Simulation summary

r²SCAN run on AlZrNi2 (P63/mmc), NM calculation finished: density = 6.80 g/cm³, cohesive energy = 5.26 eV/atom, states at Fermi level = 0.789 per eV per atom
r2SCAN+rVV10 run on TiHgBi2O6 (R3) finished: density = 9.08 g/cm³, energy above competing phases = 64 meV/atom, cohesive energy = 4.50 eV/atom
r2SCAN+rVV10 run on SnNa2Cl6 (R-3) finished: density = 2.76 g/cm³, cohesive energy = 3.15 eV/atom
r²SCAN run on spinel CdY2Te4 finished: density = 5.32 g/cm³, energy above competing phases = 17 meV/atom, cohesive energy = 3.99 eV/atom